Cd₂Al₃GaS₈ (space group C2, No. 5) / mBEEF / m_e* 0.30 m_0
Ba2ScBiSn2O9 (space group Cmmm) / r2SCAN meta-GGA / average volume per atom 13.9 Å^3/atom
CoAuPd4Sn6 (space group P-3m1) / MACE-MPA-0 (machine-learned potential) / formation enthalpy -0.37 eV atom⁻¹
Cr₃Sn (space group Pm-3n, No. 223), lattice fixed to that of Mo₃Sn / r2SCAN+rVV10 / theoretical band-gap energy 0.00 eV